Calculated properties

A neutral Ga vacancy (site 4 of 4) in ScGa4Al3N8 (Cm) (32-atom cell, from the pure elements) was studied in r²SCAN+D3(BJ), where its energy of formation equals 7.69 eV. Sc4ZnPt7 (C2) (far pair) was studied in r²SCAN, where its N(E) within ~0.4 eV of EF equals 0.315 states/eV per atom.